Calculated properties

Q: What does DFT-HSE06 give for scandium(III) sulfide (Sc2S3) [R-3c, #167]?
A: The a-axis length is 6.454 Å, the cell length c is 17.55 Å, the mass density is 2.928 g/cc, the nearest-neighbor distance averaged over all atoms is 2.555 Å and the minimum interatomic distance is 2.555 Å.
As measured, Sc2S3 (Fddd) has a density of 2.91 g/cm³.